MnTi7O16 (P-1, #2), (2-12) slab by r²SCAN -> adsorption energy of NH3 on a metal or metalloid ion -1.95 eV
Cu2Ni3Mo2O10 (R-3m, #166), (0001) slab, on: cation by r2SCAN+U -> adsorption energy of NH3 on a metal or metalloid ion -1.96 eV
wolframite-type gallium orthotantalate, (110) slab, on: cation by r²SCAN -> adsorption energy of NH3 on a metal or metalloid ion -2.47 eV
MnGeO4 (Cmmm, #65), (010) slab, on: cation by r²SCAN -> adsorption energy of NH3 on a metal or metalloid ion -1.43 eV
Pt2AuCrO6 (C2/m, #12), (001) slab, on: cation by r2SCAN+U -> adsorption energy of NH3 on a metal or metalloid ion -2.30 eV
NiMn7O16 (P2/m), (201) surface, on: cation by r²SCAN -> adsorption energy of NH3 on a metal or metalloid ion -1.96 eV
dititanium trioxide (Immm, #71), (130) slab, on: cation by r2SCAN+U -> adsorption energy of NH3 on a metal or metalloid ion -1.05 eV
LuWO4 (P2/c), (010) surface by r2SCAN+U -> adsorption energy of NH3 on a metal or metalloid ion -1.12 eV
Ce7Y2Pt2Pa2O24 (Immm, #71), (123) slab by r²SCAN -> adsorption energy of NH3 on a metal or metalloid ion -2.37 eV
ditantalum pentoxide (I41/amd, #141), (001) slab, on: cation by r²SCAN -> adsorption energy of NH3 on a metal or metalloid ion -1.17 eV
MoTeO6 (P21, #4), (10-2) slab by r2SCAN+U -> adsorption energy of NH3 on a metal or metalloid ion -1.36 eV
titanium(IV) oxide(B) (C2/m, #12), (100) slab, on: cation by r²SCAN -> adsorption energy of NH3 on a metal or metalloid ion -1.08 eV
gallium orthovanadate (I-4, #82), (100) slab, on: cation, u: V 4 by r2SCAN+U with 4 eV on V -> adsorption energy of NH3 on a metal or metalloid ion -1.84 eV
MnTi2O6 (P42/mnm, #136), (110) slab, on: cation, u: Mn 0 by r2SCAN+U with 0 eV on Mn -> adsorption energy of NH3 on a metal or metalloid ion -1.89 eV
Ga2SiO5 (Pnnm, #58), (110) slab, on: cation by r²SCAN -> adsorption energy of NH3 on a metal or metalloid ion -1.56 eV